Computed values

SevenNet-l3i5 (machine-learned potential) run on Na2 O6 Sb1 Ta1 [#148] finished: bulk modulus = 141 GPa
revPBE run on ordered Sc0.5In0.5N [#115] finished: calculated smallest direct gap = 1.845 eV
PET-OMat-S (machine-learned potential) run on ordered GeS0.5Te0.5 [#6], -0.8% (001) biaxial strain (remark: without LO-TO splitting) finished: top optical phonon = 250 cm-1
r2SCAN meta-GGA run on F2 S1 Ta1 [#123], +2% biaxial strain in (001), no Poisson relaxation finished: density of states within about 0.2 eV of the Fermi level = 0.504 states/eV per atom, mean Fermi velocity = 4.733 10⁵ m/s
r2SCAN+rVV10 run on Al2 In1 [#139], under 8 GPa finished: density of states within about 0.2 eV of the Fermi level = 0.385 states/eV per atom
GGA-PBE run on CdZnGeO4 [Imma] (remark: doubtful: it includes the strain energy of another functional's geometry) finished: energy of formation = -1.4 eV/atom
GGA-PBE run on GeSiO4 [P321], -0.8% biaxial strain in the (0001) plane finished: energy relative to the unstrained cell = 0.632 meV/atom, mean in-plane stress, positive in tension = -0.559 GPa
GGA-PBEsol run on CdZn2O3 [P3m1] (remark: doubtful) finished: shear modulus (Hill average) = 28.35 GPa, Young's modulus (Hill average) = 79.08 GPa, elastic constant C11 = 159.8 GPa, elastic constant C12 = 100.9 GPa, elastic constant C13 = 101.3 GPa, elastic constant C33 = 210.7 GPa
GLLB-SC run on Al1 O7 Sc1 Si2 [#5], +0.75% (100) biaxial strain finished: calculated band gap = 8.1 eV
GGA-PBE run on FeCo3B4 [Pm], +1% uniaxial strain along [001] finished: volume = 8 Å³/atom
GGA-PBE run on Cl1 Ni3 P1 Y2 [#160] finished: density of states within about 0.2 eV of the Fermi level = 0.504 states/eV per atom
DFT-LDA run on MnCoPtNi [Pmmm], +4.5% biaxial strain in the (001) plane (remark: doubtful) finished: energy relative to the unstrained cell = 46.72 meV/atom, mean in-plane stress, positive in tension = 13.10 GPa
DFT-LDA run on tungsten triselenide [#127] finished: density = 5.418 g/cm³, mean distance to the nearest neighbour = 2.292 Å, lattice constant a = 11.43 Å, lattice constant c = 3.951 Å, mean distance from the Se site to its first shell of neighbours = 2.782 Å
DFT-LDA run on 3C-carborundum (remark: doubtful: it includes the strain energy of another functional's geometry) finished: energy relative to the P63mc structure = 0.82 meV/atom
GGA-PBE run on Ni2 Sn6 Zn1 [#127] finished: volume = 21 Å³/atom
GW (G0W0@PBEsol) run on Al1 Ga2 Sb3 [#119] finished: calculated band gap = 1.0 eV